Calculated properties

We ran ωB97M-V/C-PCM//B3LYP-D4 on the Ge-Ge oxidation step for SiGe in aqueous H2O2 (cluster model: Ge(GeH3)(SiH3)(OH)-GeH3) (+3 explicit H2O, 1 M etchant, 1-step oxidation) (remark: this method missed its lab check) and found that its Gibbs energy of the reactant complex relative to the separated reactants (25 °C) is 27.6 kJ/mol, its Gibbs energy of the transition state relative to the separated reactants (2 Ge-O bonds form, Ge-Ge breaks and O-O breaks, 25 °C) is 153.5 kJ/mol and its Gibbs energy of the product complex relative to the separated reactants (25 °C) is -338.0 kJ/mol.
When thermal ALD of Ir on Ir(111) from Ir(CH2CHCH2)(CO)3, then O2, then H2 (doses: 10 Pa for 2 s then 100 Pa for 10 s then 100 Pa for 10 s, with 5 s purges) is calculated with a mean-field microkinetic model on r²SCAN+rVV10//rev-vdW-DF2 (worse than guessing on published processes) (remark: this model missed its lab check; the model has no sink for the precursor's carbon, so any that stays limits growth; no sign that the precursor is stable; the window has gaps; near this end, growth that counts as self-limited may still rise with the dose), the highest temperature of the ALD window (scanned from 50 to 400 °C) is 300 °C.
We ran ωB97M-V//ωB97X-D3(BJ) on the gas-phase ligand exchange AlF3 + SiH(CH3)3 → AlHF2 + SiF(CH3)3 (remark: not checked against measurements) and found that its reaction enthalpy at 298 K is 6.9 kJ/mol, its Gibbs energy of reaction at 100 °C and 1 bar is 3.9 kJ/mol, its Gibbs energy of reaction at 200 °C and 1 bar is 3.0 kJ/mol, its Gibbs energy of reaction at 300 °C and 1 bar is 2.2 kJ/mol and its Gibbs energy of reaction at 400 °C and 1 bar is 1.2 kJ/mol.
We ran r²SCAN on C on Si's site with added F near the interface of nitrided SiO2 on the polar faces of 4H-SiC (5.8 Å from interface 1 into the 4H-SiC, Si-face (0001) 4H-SiC in contact with nitrided SiO2) (remark: one site in one model; not checked against measurements) and found that its binding energy (positive if bound) relative to a free F atom (charge +1 before and after) is 1.54 eV, its binding energy (positive if bound) relative to a free F atom (charge 0 before and after) is -0.36 eV, its binding energy (positive if bound) relative to a free F atom (charge -1 before and after) is 1.30 eV, its binding energy (positive if bound) relative to a free F atom (Fermi level at the VBM of 4H-SiC) is 1.26 eV, its binding energy (positive if bound) relative to a free F atom (Fermi level at mid-gap of 4H-SiC) is -0.04 eV and its binding energy (positive if bound) relative to a free F atom (Fermi level at the CBM of 4H-SiC) is 0.95 eV.
When substitutional iridium on the indium site in cubic indium(III) oxide (In site of S6 symmetry, charge state +1, 1 unpaired electrons, carrier scattering excluded, 1×10^20 cm^-3 defects) is calculated with r²SCAN + T-matrix and Boltzmann transport (remark: this method missed its lab check on dopants that give free carriers; the defect's scattering is probably a little low; leaves out scattering by the defect's spin or reorientation), the mean phonon-defect scattering rate (0.5 THz) is 0.018 ns⁻¹, the mean phonon-defect scattering rate (1 THz) is 0.26 ns⁻¹, the mean phonon-defect scattering rate (1.5 THz) is 1.3 ns⁻¹, the mean phonon-defect scattering rate (2 THz) is 4.4 ns⁻¹, the mean phonon-defect scattering rate (3 THz) is 17 ns⁻¹ and the mean phonon-defect scattering rate (4 THz) is 29 ns⁻¹.
When a Zn atom (neighbours O at 1.86, 1.87 and 1.95 Å; nearest metal Zn at 2.56 Å; 2.09 Å from the defect) at an O vacancy (charge +2; the missing O was bonded to 1 In and 2 Zn; nearest metals Zn at 2.1 Å, Zn at 2.1 Å, In at 2.5 Å, In at 3.4 Å and Zn at 3.5 Å) in amorphous In-Zn oxide (In:Zn = 1:1) is calculated with HSE06 on r²SCAN geometries (remark: such values missed their lab check; a learned potential made the glass), the quadrupole coupling C_Q of ⁶⁷Zn is 49.5 MHz and the field-gradient asymmetry η is 0.51.
We ran r²SCAN on an interstitial H defect in the near-interface region of a HfO2/SiO2/Si0.75Ge0.25(001) stack with the Si0.75Ge0.25 strained to match Si (0.6 Å into the amorphous SiO2 from interface 4, the lower (001) face of Si0.75Ge0.25 against SiO2, bonded to 2 Si at charge +1, bonded to 1 Si at charge -1) (remark: one site in one model; the same calculation in HSE06 missed its lab check) and found that its transition level above valence band of Si0.75Ge0.25 (0/-1) is 0.32 eV.
When an O atom (bonded to 2 Ga and 1 Zn at 1.82 to 1.95 Å) in non-crystalline In–Ga–Zn oxide with [In]:[Ga]:[Zn] = 1:3:2 (melt-quench model no. 8, without defects) is calculated with LAK on r²SCAN geometries (remark: such values missed their lab check; a learned potential made the glass), the quadrupole coupling C_Q of ¹⁷O is 4.17 MHz.
When the gas-phase dissociative ionization e⁻ + Ti(OMe)4(SMe2) → Ti(OMe)4 + Me2S⁺ + 2 e⁻ is calculated with ωB97M-V//ωB97X-D3(BJ) (remark: not checked against measurements), the thermochemical threshold energy at 0 K is 8.88 eV.
We ran HSE06 on r²SCAN geometries on the O atom (of those within 4 Å) whose 1s level changes most at an O vacancy (charge 0) in Ga2O3 in the amorphous state (remark: such values missed their lab check; a learned potential made the glass; some sites include a lasting rearrangement of the glass) and found that its size of the quadrupole coupling C_Q of ¹⁷O (mean over 33 sites) is 5.54 MHz, its size of the quadrupole coupling C_Q of ¹⁷O (lowest of 33 sites) is 2.67 MHz, its size of the quadrupole coupling C_Q of ¹⁷O (highest of 33 sites) is 7.45 MHz, its scatter (1σ) of the size of the quadrupole coupling C_Q of ¹⁷O (over 33 sites) is 1.07 MHz and its size of the quadrupole coupling C_Q of ¹⁷O (mean over the 28 sites where it's bonded to 3 Ga) is 5.75 MHz.
We ran r²SCAN on substitutional osmium on the titanium site in cubic RuTi intermetallic [Pm-3m] (element-rich limits at μ_i = μ_i(pure element) or where a vacancy formation energy reaches zero, other compounds neglected) (remark: not checked against measurements; may not be converged with the cell's size) and found that its solution energy (Ru-rich, Os from bulk Os) is 1.40 eV and its solution energy (Ti-rich, Os from bulk Os) is 3.10 eV.
When the reaction Ni(Me-amd)2(g) + 4 HCOOH(g) → Ni(s) + 4 HCN(g) + 8 CO(g) + 11 H2(g) (Me-amd: N,N'-dimethylacetamidinate) is calculated with ωB97M(2) with measured sublimation enthalpies (remark: the same calculation in ωB97M-V missed its lab check), the reaction enthalpy at 298 K is 11.47 eV.
When an N atom (in C8H20N2Ti; bonded to 2 C and Ti; one of 2 alike) of the adsorbed product of the step O-H* + O-Ti(NEt2)3* → (O)2Ti(NEt2)2* + HNEt2 (earlier: Ti(NEt2)4 binds at O-H and loses NEt2 as HNEt2) on hydroxylated (001) face of anatase-phase TiO2 bearing 4.7 terminal OH groups per square nanometer (adsorbate coverage of 0.78 per nm²) is calculated with r²SCAN+rVV10 (remark: the real surface's full reconstruction is left out; the product may have lower forms), the bond length N-C is 1.46 Å, the bond length N-Ti is 1.88 Å and the height above the adsorbate-free surface's top heavy atom is 2.4 Å.
We ran GGA-PBEsol on the band of the C-C stretch of CH3 bonded to C (mixed with the rock of CH3 bonded to C; the lower in wavenumber of 2 such; 3 modes per cell) at the reacting site after the step O-H* + Hf(OEt)4 → O-Hf(OEt)3* + EtOH on SiO2(101) (α-cristobalite, 4.9 single silanols/nm²) (cell covering 1.6 square nanometres) (remark: the product may have lower forms) and found that its mean length of the stretching bonds is 1.513 Å.
We ran HSE06 on r²SCAN geometries on a Zn atom (bonded to 4 O; 3.80 Å from the defect) at an O vacancy holding two H (charge 0; as two H on metals; the missing O was bonded to 1 Ga and 2 Zn; nearest metals Ga at 1.8 Å, Zn at 2.0 Å, Zn at 2.1 Å, Zn at 2.8 Å and Zn at 3.7 Å) in gallium zinc oxide (amorphous, 1 Ga per 1 Zn) (remark: such values missed their lab check; a learned potential made the glass) and found that its quadrupole coupling C_Q of ⁶⁷Zn is -32.9 MHz.
We ran HISS on substitutional gallium on the zinc site neighboring a zinc monovacancy in wurtzite zinc oxide (M_tot = 2 μ_B at q = +1, M_tot = 1 μ_B at q = 0) (remark: such values missed their lab check) and found that its emission width at 0 K (electron capture at charge +1) is 0.48 eV.
When substitutional hafnium on the aluminum site in wurtzite aluminum nitride (charge -1, spin 1, about Cs symmetry, nucleus: Al with 4 N at 1.84 to 1.91 Å, 5.25 Å from the atom with the most spin) is calculated with HSE (remark: the ground state is unsure; the isotropic part lacks core polarization), the principal ²⁷Al hyperfine value (smallest in size) is 31.0 MHz, the principal ²⁷Al hyperfine value (middle in size) is 31.4 MHz and the principal ²⁷Al hyperfine value (largest in size) is 35.6 MHz.
We ran r²SCAN on copper substituted for aluminum at the coincidence-site-lattice (CSL) interface of Al3Sc(111) and Ti(0001) (on the Al site 3.6 Å from the interface, 1 solute atom per 0.87 nm², 1:4 surface cell match, 0° rotation, Ti strained by -1.6% and -1.6%) (remark: not checked against measurements; an idealized interface, with no sites tried inside the Ti) and found that its segregation energy from a substitutional site in bulk Al3Sc (negative if bound) is 0.25 eV.
We ran r²SCAN+rVV10 on rev-vdW-DF2 geometries on an ordered monolayer of the alcohol C8H18O (R-OH → RO* + ½ H2, R = octyl) on clean Al(111) single-crystal surface (areal density 4.84 nm⁻², 1-molecule supercell) (remark: not checked against measurements) and found that its work function of the uncoated surface is 4.21 eV.
We ran r²SCAN on substitutional nitrogen on the oxygen site in monoclinic zirconium dioxide (O sublattice position coordinated by 3 Zr atoms, mean separation 2.09 Å, total spin magnetization 0 μB (charge state +3), 1 μB (charge state +2), metastable state of the +2 defect) (remark: one charge is never the lowest (negative U); the spin is unsure; a lower electronic state was found; such values missed their lab check) and found that its relaxation energy (charge +3, from the geometry of charge +2) is 1.42 eV.
When the aqueous oxidation of the Si-H bond of SiH(SiH3)2-H (a cluster model of silicon) by H2O2 (3 further explicit waters, etchant at 1 mol/L, an alternative to the lowest path found, one-step oxidation) is calculated with LC-ωPBE-D3(BJ)/SMD//B3LYP-D4 (remark: this method missed its lab check), the Gibbs energy barrier at 25 °C (largest rise from the reactants or any minimum reached first) is 174.2 kJ/mol.
We ran r²SCAN with half a core hole on an O atom (neighbours Ga at 1.85 Å (which has 4 O), Ga at 1.85 Å (4 O), Ga at 1.89 Å (5 O)) in amorphous Ga-Zn oxide (Ga:Zn = 5:1) (defect-free, quenched sample 8, 1 eV broadening, energy scale calibrated to ZnO's measured peak) (remark: such values missed their lab check; a learned potential made the glass) and found that its onset of the O K-edge absorption (where the cross-section reaches 0.25 Mb) is 533.53 eV, its centroid of the O K-edge absorption (over 528 to 548 eV) is 539.51 eV, its peak energy of the O K-edge absorption (1st of 3 peaks) is 535.7 eV, its peak energy of the O K-edge absorption (2nd of 3 peaks) is 538.7 eV and its peak energy of the O K-edge absorption (3rd of 3 peaks) is 542.0 eV.
We ran r²SCAN on O vacancy close to the Si(001)/SiO2 interface (at a depth of 0.5 Å in amorphous SiO2 from interface 1) (remark: one site in one model; one charge is only metastable; the same calculation in HSE06 missed its lab check) and found that its transition level above valence band of Si (+2/+1) is -0.08 eV, its transition level above valence band of Si (+2/0) is -1.26 eV and its transition level above valence band of Si (+1/0) is -2.44 eV.
When a Zn atom (bonded to 4 O at 1.88 to 2.03 Å) in amorphous In-Ga-Zn oxide (In:Ga:Zn = 2:1:2) (defect-free, quenched sample 7) is calculated with LAK on r²SCAN geometries (remark: such values missed their lab check; a learned potential made the glass), the quadrupole coupling C_Q of ⁶⁷Zn is 19.0 MHz.
We ran r²SCAN on an O atom (bonded to 4 Zn; 3.83 Å from the defect) at interstitial H (charge -1; as H on metal; nearest metals Zn at 1.6 Å, Zn at 1.6 Å, Ga at 3.0 Å, Zn at 3.5 Å and Zn at 3.6 Å) in gallium zinc oxide (amorphous, 1 Ga per 2 Zn) (remark: not checked against measurements; a learned potential made the glass; usually not the lowest form at this charge; includes a lasting rearrangement of the glass; without the cell's charged background, about 0.2 eV higher per unit of positive charge; with the core hole its sign may differ) and found that its initial-state O 1s binding-energy shift (relative to its element's mean in the defect-free film) is -0.45 eV and its initial-state O 1s binding-energy shift (relative to the same atom without the defect) is -0.01 eV.
When O on N's site beside O on N's site in free-standing monolayer h-BN is calculated with rev-vdW-DF2 (remark: such values missed their lab check), the transition level above valence band (+2/+1) is 0.21 eV, the transition level relative to the vacuum level (+2/+1) is -5.77 eV, the transition level above valence band (+1/0) is 1.54 eV, the transition level relative to the vacuum level (+1/0) is -4.43 eV, the transition level above valence band (0/-1) is 4.56 eV and the transition level relative to the vacuum level (0/-1) is -1.42 eV.
When the reaction Mo(Cp)* → Mo(cyclo[CCHCHCHCH])* + H* on Si-terminated Mo5Si3(110) is calculated with harmonic transition-state theory on r²SCAN+rVV10//rev-vdW-DF2 (remark: the same calculation in rev-vdW-DF2 missed its lab check on barriers), the log10 of the forward rate constant in s⁻¹ (200 °C) is -2.6, the log10 of the forward rate constant in s⁻¹ (300 °C) is 0.0, the log10 of the forward rate constant in s⁻¹ (400 °C) is 1.8 and the log10 of the backward rate constant in s⁻¹ (300 °C, per site at unit coverages) is 4.6.
We ran rev-vdW-DF2 on an ordered monolayer of the thiol C8H18S (R-SH → RS* + ½ H2, R = octyl) on bare CoSi2(111), ending in a Si-Co-Si trilayer (remark: not checked against measurements; a small difference, which magnifies errors) and found that its reaction energy per added molecule (on going from 3.28 to 4.10 per nm², negative if favourable) is -1.4 eV and its reaction energy per added molecule (on going from 4.10 to 5.47 per nm², negative if favourable) is 0.7 eV.
We ran GGA-PBEsol on a 3-atom Re cluster on hydroxylated monoclinic HfO2(-111), with 2.3 terminal OH and 2.3 bridging OH per nm² (lowest-energy motif found, surface reactions not excluded) (remark: the same calculation in r2SCAN+rVV10 missed its lab check; may include a change of the surface itself; it reacts with the surface, and a lower structure may well be missing) and found that its binding energy per atom against isolated adatoms (positive if bound) is 2.58 eV.
When an ordered monolayer of the carboxylic acid C12H24O2 (R-COOH → RCOO* + ½ H2, R = undecyl) on clean Au(111) single-crystal surface (areal density 4.58 nm⁻², 1-molecule supercell) is calculated with r²SCAN+rVV10 on rev-vdW-DF2 geometries (remark: not checked against measurements; without the herringbone reconstruction), the reaction energy per molecule (from the uncoated surface and the gas, negative if favourable) is -0.66 eV and the work function of the uncoated surface is 5.25 eV.
We ran rev-vdW-DF2 on Hf-substitutional Fe in freestanding ML 1T-HfSe2 (remark: such values missed their lab check) and found that its transition level above valence band (-1/-2) is 0.76 eV, its transition level below conduction band (-1/-2) is -0.19 eV and its transition level relative to the vacuum level (-1/-2) is -4.93 eV.
We ran RPBE on r²SCAN geometries on vacancy-assisted hafnium migration in hexagonal osmium [P6_3/mmc] (replacing osmium, with an osmium-site vacancy as its partner) (remark: the same calculation in r2SCAN missed its lab check on differences between solutes) and found that its activation energy of diffusion with equilibrium vacancies is 5.63 eV and its activation energy of diffusion at a fixed vacancy concentration is 2.55 eV.